At the PBEsol+U+V level, orthorhombic ReCoO₄ in Immm (element: Co) shows a mean U_LR of 8.80 eV, a mean extended Hubbard parameter V for metal–ligand pairs (linear response) of 1.32 eV and a d character of the VBM (PBEsol+U+V) of 38 %. According to r2SCAN+U, monoclinic FeCuLaSrO₅ in Cc has a max. atomic moment of 3.66 μ_B, a saturation magnetic polarisation Js of 0.00 T and a min(E_non-FM) − EFM of -55 meV per magnetic atom. At the DFT (r2SCAN) level, tetragonal Be₂CaSi₂ in I4/mmm (no spin) shows a density of 2.52 g/cm³, an E_coh of 4.06 eV per atom and a density of states at the Fermi energy of 0.19 per eV per atom. According to r2SCAN+rVV10, CuIn5Te8 in C2 has a density of 5.79 g/cm³, an energy relative to competing phases of -13 meV per atom and an E_coh of 3.07 eV per atom.